DFT results

With r²SCAN+rVV10 shifted to the HSE06 gap, we obtain for monoclinic AlBiGa2Se6 (C2/c) a long-wavelength refractive index of 2.65, a high-frequency relative permittivity of 7.04, a refractive index at a wavelength of 589 nm of 2.94, a double refraction at long wavelengths of 0.240, a refractive-index anisotropy at 589 nm of 0.392 and an energy at which direct absorption first reaches 1 per micrometre of 2.37 eV. With r2SCAN, we obtain for hexagonal CoHf6Te2 (P-62m) a density of states at the Fermi energy of 0.48 per eV per atom.